Simulation summary

We ran HSE06 on YCu2P2 [P-3m1] (remark: doubtful: it includes the strain energy of another functional's geometry) and found that its energy of formation is -0.80 eV/atom.

When Mo<sub>2</sub>N<sub>3</sub>Zr [R32, no. 155] is calculated with PBEsol, the energy of formation is -0.87 eV/atom.

When Al5B2P2As5 [R3m] is calculated with mBEEF (remark: doubtful: it includes the strain energy of another functional's geometry), the energy of formation is -0.35 eV/atom.

When Au<sub>2</sub>Ga<sub>2</sub>Se<sub>3</sub>Te [R3m, no. 160] is calculated with rev-vdW-DF2 (remark: doubtful: it includes the strain energy of another functional's geometry), the energy of formation is -0.03 eV/atom.

When WN (tungsten mononitride) [P6<sub>3</sub>mc, no. 186] is calculated with HSE06, the energy of formation is -0.16 eV/atom. Measurements on WN (δ, WC-type, P-6m2) find a formation enthalpy of -24.5 kJ/mol (298 K).

We ran LDA on Nb<sub>4</sub>Ta<sub>3</sub>Ti [P4/mmm, no. 123] (remark: doubtful: it includes the strain energy of another functional's geometry) and found that its energy of formation is 0.02 eV/atom.

When GeNiPt [P4/nmm, no. 129] is calculated with BEEF-vdW, the energy of formation is -0.36 eV/atom.

When CdSiO<sub>3</sub> (cadmium metasilicate) [R-3, no. 148] is calculated with PBEsol, the energy of formation is -2.11 eV/atom. Experiment gives CdSiO3 (phase not stated) a formation enthalpy of -1189 kJ/mol (298 K).

When Ag<sub>3</sub>CuPd<sub>2</sub>Sn<sub>2</sub> [Amm2, no. 38] is calculated with r2SCAN, the energy of formation is -0.12 eV/atom.

When Cd<sub>3</sub>Hg<sub>2</sub>MgSe<sub>6</sub> [P3m1, no. 156] is calculated with PBEsol, the energy of formation is -0.55 eV/atom.

When CdMg<sub>4</sub>O<sub>6</sub>Zn [C2/m, no. 12] is calculated with HSE06, the energy of formation is -2.23 eV/atom.

We ran PBEsol on B<sub>4</sub>Co<sub>4</sub>Mn<sub>3</sub>Ni [Amm2, no. 38] and found that its energy of formation is -0.35 eV/atom.

When Ge<sub>5</sub>S<sub>2</sub>Te<sub>3</sub> [Cm, no. 8] is calculated with HSE06, the energy of formation is -0.08 eV/atom.

When As<sub>2</sub>HfLa [R-3m, no. 166] is calculated with rMS-RPBEl, the energy of formation is -1.30 eV/atom.

When Mo<sub>3</sub>Se<sub>8</sub>Zr [P-3m1, no. 164] is calculated with r²SCAN+rVV10, the energy of formation is -0.70 eV/atom.

When Cu<sub>6</sub>ScZr [P4/mmm, no. 123] is calculated with r2SCAN, the energy of formation is 0.06 eV/atom.

When PbSiC [Cm] is calculated with r²SCAN+SOC, the energy of formation is 0.59 eV/atom.

We ran r2SCAN on Si<sub>4</sub>VW [P4/nmm, no. 129] and found that its energy of formation is -0.36 eV/atom.

When MoAl [Cm] is calculated with PBEsol, the energy of formation is -0.13 eV/atom.

We ran r²SCAN+rVV10 on Ag<sub>2</sub>BaSSiTe<sub>3</sub> [Cm, no. 8] and found that its energy of formation is -0.72 eV/atom.

We ran PBEsol on CaCuIr [Imma, no. 74] and found that its energy of formation is -0.30 eV/atom.

We ran LDA on Al<sub>2</sub>BGaSb<sub>4</sub> [Amm2, no. 38] and found that its energy of formation is 0.08 eV/atom.

We ran HSE06 on MgPd<sub>2</sub>Ru [P4/mmm, no. 123] and found that its energy of formation is -0.08 eV/atom.

When Ge<sub>2</sub>O<sub>8</sub>SiSn [Immm, no. 71] is calculated with r2SCAN, the energy of formation is -2.02 eV/atom.

When Cd<sub>2</sub>Te<sub>5</sub>Zn<sub>3</sub> [I-4m2, no. 119] is calculated with r²SCAN+rVV10 (remark: doubtful: it includes the strain energy of another functional's geometry), the energy of formation is -0.51 eV/atom.

When BTi<sub>2</sub> [R3m, no. 160] is calculated with MS-B86bl (remark: doubtful: it includes the strain energy of another functional's geometry), the energy of formation is -0.49 eV/atom.

We ran PET-OMat-S (machine-learned potential) on Al<sub>2</sub>Ni<sub>3</sub>Y [Cmmm, no. 65] and found that its energy of formation is -0.60 eV/atom.

We ran PBEsol on cesium iridium sulfide (CsIrS₂) [R3m] and found that its energy of formation is -0.72 eV/atom.

When AgFRaS [P4/nmm, no. 129] is calculated with r2SCAN, the energy of formation is -2.21 eV/atom.

We ran r2SCAN on AgAl<sub>2</sub>Ga<sub>4</sub>HgY<sub>2</sub> [C222, no. 21] and found that its energy of formation is -0.45 eV/atom.

We ran r²SCAN+rVV10 on ZnN2 [C2/m] and found that its energy of formation is 0.22 eV/atom.

When AgBeCuSnTe<sub>4</sub> [I-4, no. 82] is calculated with r²SCAN+SOC (remark: doubtful: it includes the strain energy of another functional's geometry), the energy of formation is -0.23 eV/atom.